HfNb2Mo8 (#12) was studied in r2SCAN meta-GGA, where its calculated band gap equals 0.0 eV. Ba2PdPH(010) surface (#11) (8.8 Å slab) was studied in EV93, where its ionization potential equals 2.3 eV.